Simulation summary

- zinc-blende MgSe (F-43m), Al substituting for Mg, 12.5% Al: DFT-HSE06 (remark: doubtful: the moment doesn't fit the electron count, so bands are partly filled on this k-mesh) calculated largest spacing between adjacent energy levels near the Fermi level 2.583 eV, calculated gap between the highest occupied and lowest unoccupied levels 0.000 eV, net μ_spin per cell 0.750 μ_B, maximum site-projected spin moment 0.103 μ_B [observed: undoped MgSe (zincblende, F-43m): band gap 4.0 eV]
- Zn2Mn3O8 (P6_3mc), Zn-site Ag (Ag(Zn)) (4-fold site), substituted fraction x = 1/4: PBE+U calculated largest spacing between adjacent energy levels near the Fermi level 0.557 eV, calculated gap between the highest occupied and lowest unoccupied levels 0.000 eV
- cristobalite-type BPO4 (I-4), Sn substituting for P, 1 in 5: optB88-vdW calculated largest spacing between adjacent energy levels near the Fermi level 4.286 eV, calculated gap between the highest occupied and lowest unoccupied levels 0.000 eV
- CdZn2O3 (P63mc): HSE06@PBE calculated largest spacing between adjacent energy levels near the Fermi level 1.657 eV, calculated gap between the highest occupied and lowest unoccupied levels 1.657 eV